DFT results

formula, system, method, remark, result
layer of Ti adatoms on the Si-terminated TiSi(210) surface (b < c < a setting), 0.97 nm² surface supercell, rev-vdW-DF2, not checked against measurements; lies above a mixture of thinner and denser layers in rev-vdW-DF2, "E_form per adsorbate (mean, 4.1 nm⁻², μ_Ti = bulk Ti) 0.70 eV"
adsorbed OH on the Ni-terminated (100) surface of δ-Ni₂Si (axis setting b < a < c), 1.05 nm² surface supercell, optB88-vdW//rev-vdW-DF2, not checked against measurements, "E_form per adsorbate (mean, 1.0 nm⁻², reference states H₂O(g), H₂(g)) -0.70 eV; E_form per adsorbate (mean, 3.8 nm⁻², reference states H₂O(g), H₂(g)) -0.74 eV; E_form per adsorbate (mean, 5.7 nm⁻², reference states H₂O(g), H₂(g)) -0.66 eV"
N(CH₃)₂* on Si-terminated PtSi(011) (axis setting b < a < c), 1.58 nm² surface supercell, optB88-vdW//rev-vdW-DF2, "not checked against measurements; the surface itself rearranges; a forced packing, past saturation", "average formation energy ΔE_form per adsorbed species at 6.3 adsorbates/nm², with gaseous CH₄, NH₃ and H₂ as references 1.19 eV; average formation energy ΔE_form per adsorbed species at 7.6 adsorbates/nm², with gaseous CH₄, NH₃ and H₂ as references 1.96 eV"
CH₃C-covered Mo(110), 1.12 nm² surface supercell, optB88-vdW//rev-vdW-DF2, -, "E_form per adsorbate (mean, 0.9 nm⁻², reference states CH₄(g), H₂(g)) 0.74 eV; E_form per adsorbate (mean, 1.8 nm⁻², reference states CH₄(g), H₂(g)) 0.72 eV; E_form per adsorbate (mean, 3.6 nm⁻², reference states CH₄(g), H₂(g)) 0.71 eV; E_form per adsorbate (mean, 5.3 nm⁻², reference states CH₄(g), H₂(g)) 0.83 eV; E_form per adsorbate (mean, 7.1 nm⁻², reference states CH₄(g), H₂(g)) 0.90 eV; E_form per adsorbate (mean, 8.0 nm⁻², reference states CH₄(g), H₂(g)) 1.03 eV"